Computed values

[LDA on r²SCAN+rVV10 geometries] freestanding (111)-oriented HfO2 thin film 8 cation layers thick, cut from the ferroelectric orthorhombic Pca2_1 phase, polar axis c, with 4 × (O replaced by 2 F) on each face per 45 Å² cell (remark: not checked against measurements; includes the effect of the field from its faces' net charge): energy relative to the bulk monoclinic (P21/c) phase and free HF and H2O at 0 K = -105.8 meV per cation